Simulation summary

Calculations on cubic TaW$_{2}$Ru (F$\bar{4}$3m) with GGA-PBEsol yield a density of electronic states g(E) within roughly 0.2 eV on either side of the Fermi level of 0.725 states/eV per atom, an average Fermi velocity of 4.188 10⁵ m/s, a Hill shear modulus of 124.4 GPa, a Hill Young's modulus E$_{H}$ of 327.3 GPa, a C11 of 456.6 GPa and a C12 of 214.7 GPa.
Calculations on Ag5Pd (R32) with PET-MAD-S 1.6 (machine-learned potential) yield an average volume per atom of 17.0 A^3/atom.